Calculated properties

Crystal	Space group	Method	Electronic density of states near the Fermi level (within about 0.4 eV) [states/eV per atom]
B5InN5P	Amm2	PBE+D3(BJ)	0.088
Au2CuGe3	P-3m1	PW91	0.363